Calculated properties

## Ta on Hf's site near the interface of amorphous HfO2 on amorphous SiO2, 0.1 Å into the amorphous HfO2 from interface 2, at a site bonded to 7 O, Fermi level at the VBM of amorphous HfO2, against bcc Ta and hcp Hf
HSE06 results
remark: one site in one model; includes a wider rearrangement of the stack; a hybrid's energy for a metal is a doubtful reference; not checked against measurements
defect formation energy in charge state +1: -1.13 eV
defect formation energy in charge state 0: 3.23 eV
defect formation energy in charge state -1: 7.19 eV

## HCO on Mo(110) with 2.9 preadsorbed (CH3)3CN per nm², 1.75 nm² cell
optB88-vdW//rev-vdW-DF2 results
remark: the same calculation in rev-vdW-DF2 missed its lab check on clean surfaces
E_form (ref. CH4(g), H2O(g), H2(g)): 0.49 eV

## Al(CH3)2(ads) on (Al,Rh)-terminated RhAl(110) with Cl preadsorbed at 5.9 nm⁻², 1.01 nm² cell
RPBE//rev-vdW-DF2 results
remark: the same calculation in rev-vdW-DF2 missed its lab check on clean surfaces
energy of formation from Al(s), CH4(g) and H2(g): 0.90 eV
change in adsorbate binding energy from the clean surface (positive = weakened, negative = strengthened): 0.28 eV

## O vacancy in the vicinity of the a-SiO2/a-ZrO2 interface, 3.0 Å into the amorphous ZrO2 from interface 2, at a site bonded to 4 Zr, Fermi level at the VBM of amorphous ZrO2, against O2 molecules
HISS results
remark: one site in one model; not checked against measurements
defect formation energy in charge state +1: 1.20 eV
defect formation energy in charge state 0: 6.27 eV

## chemisorbed O atom on acac-modified Rh(211) (ligand density 1.7 nm⁻²), 1.78 nm² cell, acac: acetylacetonate
rev-vdW-DF2 results
remark: this method missed its lab check on clean surfaces
ΔE_f [H2O(g)/H2(g) reference]: 0.08 eV

## near-interfacial O_i defect in an a-ZrO2/a-Al2O3 stack, 1.5 Å into the amorphous Al2O3 from interface 1, bonded to 1 Al + 3 Zr at charge +2, bonded to 3 Al + 1 Zr at charge -2, Fermi level at the VBM of amorphous ZrO2, against O2 molecules
HSE06 results
remark: one site in one model; includes a wider rearrangement of the stack; not converged with the cell's size; not checked against measurements
defect formation energy in charge state -2: 3.52 eV

## O interstitial close to the Si(001)/HfO2 interface, 0.6 Å into the Si from interface 2, the lower (001) face of Si against HfO2, bonded to 2 Si at charge +2, bonded to 2 Si at charge 0, Fermi level at the VBM of Si, against O2 molecules
HSE06 results
remark: one site in one model; not checked against measurements
defect formation energy in charge state +2: -4.65 eV
defect formation energy in charge state +1: -3.58 eV
defect formation energy in charge state 0: -3.91 eV

## interstitial H near the interface of HfO2/SiO2 on Si(110), 1.8 Å into the amorphous SiO2 from interface 1, the upper (110) face of Si against SiO2, bonded to 1 O at charge +1, bonded to 1 Hf + 1 Si at charge -1, Fermi level at the VBM of Si, against H2 molecules
HSE06 results
remark: one site in one model; not checked against measurements
defect formation energy in charge state +1: 0.18 eV

## CN adsorbed on η2-CuAl(001) terminated by Al and Cu (axes b < c < a)
optB88-vdW//rev-vdW-DF2 results
remark: the same calculation in rev-vdW-DF2 missed its lab check
E_form (ref. CH4(g), NH3(g), H2(g)): 1.67 eV

## H interstitial close to the Ge(001)/HfO2 interface, 0.5 Å into the Ge from interface 2, the lower (001) face of Ge against HfO2, bonded to 1 O at charge +1, bonded to 1 O at charge -1, Fermi level at the VBM of Ge, against H2 molecules
r²SCAN results
remark: one site in one model; its depth differs with its charge; not checked against measurements
defect formation energy in charge state +1: -1.16 eV

## COOH on the Ir(111) surface at a hexafluoroacetylacetonate precoverage of 1.9 nm⁻², 1.61 nm² cell, hfac: hexafluoroacetylacetonate
optB88-vdW//rev-vdW-DF2 results
remark: the same calculation in rev-vdW-DF2 missed its lab check on clean surfaces
E_form (ref. H2O(g), CH4(g), H2(g)): 1.09 eV

## H* on I-precovered, Al/Ni-terminated NiAl(110) (7.5 I/nm²), 0.94 nm² cell
RPBE//rev-vdW-DF2 results
remark: the same calculation in rev-vdW-DF2 missed its lab check on clean surfaces
energy of formation from H2(g): 0.19 eV
change in adsorbate binding energy from the clean surface (positive = weakened, negative = strengthened): 0.36 eV

## an O vacancy holding one H in amorphous In-Ta oxide (In:Ta = 5:1), mean over sites, Fermi level at the conduction band minimum, against ½O2 and ½H2
DD-PBE0 results
remark: a learned potential made the glass; not checked against measurements; single trapped electrons weren't searched, and may be lower in hybrids
formation energy in charge state +1: 3.55 eV

## one incorporated water molecule, molecular or as an OH pair, in amorphous In-Ga-O with atomic ratio In:Ga = 2:1, mean over sites beside voids, Fermi level at the conduction band minimum, against water vapour
HSE06 (relaxed in HSE06) results
remark: a learned potential made the glass; not checked against measurements, and a related check on crystals missed; without dispersion
ΔE_f, charge 0, two hydroxyls: -0.84 eV

## CHCCC(ads) on RuAl(110) with Al/Ru termination
r²SCAN+rVV10//rev-vdW-DF2 results
remark: the same calculation in rev-vdW-DF2 missed its lab check; the slab's lower magnetic state isn't used
ΔE_f [CH4(g)/H2(g) reference]: 5.91 eV

## SiCl2SiCl3 adsorbed on the N-precovered (4.8 nm⁻²), Si-terminated (112) surface of tetragonal WSi2, 1.24 nm² cell
RPBE//rev-vdW-DF2 results
remark: the same calculation in rev-vdW-DF2 missed its lab check on clean surfaces; the surface itself rearranges; the layer rearranges into a lower form than its reference
E_form (ref. HCl(g), SiH4(g), H2(g)): -3.40 eV